DFT results

## MgTi5N6 (space group C2/m)
r²SCAN results
volume: 9 Å^3/atom